r2SCAN gives Al diffusion along the Σ13 (31-40)[0001] symmetric tilt grain boundary in hcp Ru (remark: this method missed its lab check) an energy of the substitutional Al above the most stable state of Al there of 0.00 eV, an energy of the pair of substitutional Al and a vacancy on Ru sites above the most stable state of Al there of 1.20 eV and an energy of the Al interstitial or interstitialcy above the most stable state of Al there of 1.84 eV.